DFT results

antiferrodistortive SrTiO3, Pt at the Ti position (Pt(Ti)), charge -1, spin 1/2, about C1 symmetry, nucleus: Ti with 6 O at 1.81 to 2.06 Å, 3.94 Å from the atom with the most spin by DD-PBE0 on HSE06 geometries (remark: not checked against measurements; some of the distortion may be the host's own) -> quadrupole coupling eQVzz/h of ⁴⁷Ti -32.7 MHz